| compound | space group | functional | formation energy [eV atom⁻¹] |
|---|---|---|---|
| Ca2ZnCoSi4O12 | C2 | GGA-PBEsol | -2.61 |